DFT results

compound  symmetry  functional  remark  result
InAl2P2Sb  P3m1  PET-OMAD-S (machine-learned potential)  -  isotropic shear modulus μ (Hill approximation) 27.01 GPa; aggregate Young's modulus Y (VRH) 71.06 GPa; single-crystal elastic constant C11 98.26 GPa; single-crystal elastic constant C12 47.72 GPa; single-crystal elastic constant C13 39.09 GPa; single-crystal elastic constant C33 131.7 GPa
ScInAlN3  P-3m1  PET-OMAD-S (machine-learned potential)  -  isotropic shear modulus μ (Hill approximation) 136.6 GPa; aggregate Young's modulus Y (VRH) 334.2 GPa; single-crystal elastic constant C11 404.8 GPa; single-crystal elastic constant C12 120.5 GPa; single-crystal elastic constant C13 80.23 GPa; single-crystal elastic constant C33 439.6 GPa
TaTi2Mo5  I4/mmm  PET-OMAD-S (machine-learned potential)  -  isotropic shear modulus μ (Hill approximation) 46.02 GPa; aggregate Young's modulus Y (VRH) 128.0 GPa; single-crystal elastic constant C11 255.3 GPa; single-crystal elastic constant C12 185.2 GPa; single-crystal elastic constant C13 146.0 GPa; single-crystal elastic constant C33 284.0 GPa
SrPbCu2As2  P-3m1  PET-OMat-S (machine-learned potential)  -  isotropic shear modulus μ (Hill approximation) 33.44 GPa; aggregate Young's modulus Y (VRH) 84.75 GPa; single-crystal elastic constant C11 123.4 GPa; single-crystal elastic constant C12 41.52 GPa; single-crystal elastic constant C13 38.09 GPa; single-crystal elastic constant C33 78.06 GPa
MnFeNi4Cu2N2  I4/mmm  MACE-MPA-0 (machine-learned potential)  not the ground state  isotropic shear modulus μ (Hill approximation) 78.28 GPa; aggregate Young's modulus Y (VRH) 204.1 GPa; maximum zone-centre phonon frequency ω_max of the modelled cell 582.0 1/cm; ΔH_mix relative to MnNi2CuN (P4/mmm) and FeNi2CuN (P4/mmm) 1.028 meV atom⁻¹; polycrystalline Poisson's ratio ν (Hill average) 0.304; aggregate compressional wave velocity V_P 6.010 km s⁻¹
ordered Ba0.5Sr0.5ZrO3  R3  MACE-MPA-0 (machine-learned potential)  -  isotropic shear modulus μ (Hill approximation) 44.56 GPa; aggregate Young's modulus Y (VRH) 117.0 GPa; maximum zone-centre phonon frequency ω_max of the modelled cell 617.2 1/cm; ΔH_mix relative to SrZrO3 (R-3) and BaZrO3 (R-3) 1.664 meV atom⁻¹; polycrystalline Poisson's ratio ν (Hill average) 0.313; aggregate compressional wave velocity V_P 5.632 km s⁻¹
Mg5CdHfO8  Immm  PBEsol  -  isotropic shear modulus μ (Hill approximation) 79.30 GPa; aggregate Young's modulus Y (VRH) 197.5 GPa; maximum zone-centre phonon frequency ω_max of the modelled cell 650.7 1/cm; ΔH_mix relative to Mg6HfO8 (Fm-3m) and Cd6HfO8 (Fm-3m) 26.65 meV atom⁻¹; polycrystalline Poisson's ratio ν (Hill average) 0.245; aggregate compressional wave velocity V_P 6.594 km s⁻¹
AgBO2  C2/m  MACE-MPA-0 (machine-learned potential)  -  isotropic shear modulus μ (Hill approximation) 20.86 GPa; aggregate Young's modulus Y (VRH) 55.42 GPa; polycrystalline Poisson's ratio ν (Hill average) 0.329; aggregate compressional wave velocity V_P 4.178 km s⁻¹; S-wave velocity of the polycrystalline material 2.111 km s⁻¹; Debye characteristic temperature from elastic data 296.9 K
PbHg2MgTe2S2  C2  PBEsol  -  isotropic shear modulus μ (Hill approximation) 8.41 GPa; aggregate Young's modulus Y (VRH) 23.19 GPa; maximum zone-centre phonon frequency ω_max of the modelled cell 327.2 1/cm; polycrystalline Poisson's ratio ν (Hill average) 0.379; aggregate compressional wave velocity V_P 2.577 km s⁻¹; S-wave velocity of the polycrystalline material 1.138 km s⁻¹
TiTaNi  Fmmm  EAM (force field)  -  isotropic shear modulus μ (Hill approximation) 41.59 GPa; aggregate Young's modulus Y (VRH) 114.1 GPa; polycrystalline Poisson's ratio ν (Hill average) 0.371; aggregate compressional wave velocity V_P 4.422 km s⁻¹; S-wave velocity of the polycrystalline material 2.001 km s⁻¹; Debye characteristic temperature from elastic data 270.5 K
Ta2Pd5RuSi4  I4/mmm  PET-MAD-S 1.6 (machine-learned potential)  -  isotropic shear modulus μ (Hill approximation) 30.22 GPa; aggregate Young's modulus Y (VRH) 86.18 GPa; maximum zone-centre phonon frequency ω_max of the modelled cell 314.9 1/cm; polycrystalline Poisson's ratio ν (Hill average) 0.426; aggregate compressional wave velocity V_P 4.677 km s⁻¹; S-wave velocity of the polycrystalline material 1.679 km s⁻¹
BaNiSO  Cmcm  CHGNet 0.3.0 (machine-learned potential)  -  isotropic shear modulus μ (Hill approximation) 13.36 GPa; aggregate Young's modulus Y (VRH) 36.14 GPa; maximum zone-centre phonon frequency ω_max of the modelled cell 438.8 1/cm; polycrystalline Poisson's ratio ν (Hill average) 0.353; aggregate compressional wave velocity V_P 3.351 km s⁻¹; S-wave velocity of the polycrystalline material 1.598 km s⁻¹
TaCoAl5  P4/mmm  EAM (force field)  doubtful: it relaxed to a cell whose proportions differ from the given one's by over 8%  isotropic shear modulus μ (Hill approximation) 16.93 GPa; aggregate Young's modulus Y (VRH) 46.78 GPa; single-crystal elastic constant C11 71.99 GPa; single-crystal elastic constant C12 65.49 GPa; single-crystal elastic constant C13 57.82 GPa; single-crystal elastic constant C33 85.08 GPa
ordered Ga0.75Al0.25Sb0.5P0.5  Cmm2  PBEsol  -  isotropic shear modulus μ (Hill approximation) 38.20 GPa; aggregate Young's modulus Y (VRH) 95.93 GPa; polycrystalline Poisson's ratio ν (Hill average) 0.256; empirical Vickers hardness estimate 5.768 GPa; aggregate compressional wave velocity V_P 5.001 km s⁻¹
Au2AgZn  R-3m  MACE-MPA-0 (machine-learned potential)  -  isotropic shear modulus μ (Hill approximation) 18.90 GPa; aggregate Young's modulus Y (VRH) 53.33 GPa; single-crystal elastic constant C11 115.8 GPa; single-crystal elastic constant C12 85.08 GPa; single-crystal elastic constant C13 85.48 GPa; single-crystal elastic constant C33 167.2 GPa
Cu2CdSiS2TeSe  P1  MACE-MPA-0 (machine-learned potential)  -  isotropic shear modulus μ (Hill approximation) 21.13 GPa; aggregate Young's modulus Y (VRH) 56.38 GPa; maximum zone-centre phonon frequency ω_max of the modelled cell 424.9 1/cm; ΔH_mix relative to Cu2CdSiS2Se2 (C2) and Cu2CdSiS2Te2 (C2) 5.882 meV atom⁻¹; polycrystalline Poisson's ratio ν (Hill average) 0.334; aggregate compressional wave velocity V_P 4.152 km s⁻¹